triclinic MgCdZnSe2S (P1, no. 1) by r²SCAN+D3(BJ) -> electron band mass 0.17 mₑ
Zn6HgS6Se (R3m) by LDA -> electron band mass 0.11 mₑ
tetragonal NbSbP2O10 (P4mm, no. 99) by r2SCAN -> electron band mass 0.37 mₑ
monoclinic CsLi2Cl2I (P2_1/m, no. 11) by r2SCAN -> electron band mass 0.41 mₑ
Ba4Si2Se3S5 (P1) by TASK -> electron band mass 0.77 mₑ
tetragonal BAl2P2As (I-4m2, no. 119) by r2SCAN -> electron band mass 0.34 mₑ
tetragonal NaZn2GaO4 (sodium zinc gallium oxide) (I-42m, no. 121) by r2SCAN -> electron band mass 0.27 mₑ
monoclinic ordered Sc0.5In0.5N (C2/m, no. 12) by WC -> electron band mass 0.43 mₑ